PBEsol run on zirconium oxide (Zr2O) (P4_2/mnm, No. 136) finished: resistivity times mean free path, ρλ (along c) = 13.28 10⁻¹⁶ Ω m²
r2SCAN run on BaSr3Zn2 (P4mm) finished: resistivity times mean free path, ρλ (along c) = 32.58 10⁻¹⁶ Ω m²